{"formula": "transition state of the gas-phase ligand exchange Mo(CH2CHCH2)Cp(CO)2 + GeH4 → MoHCp(CO)2 + GeH3CH2CHCH2", "case": "S = 0 pathway, step 2 of 2", "xc": "ωB97X-D3(BJ)", "Ge-C internuclear distance for the bond formed in going from reactants to products [Å]": 2.15, "Ge-C Mayer bond order (bond formed by the reaction)": 0.65}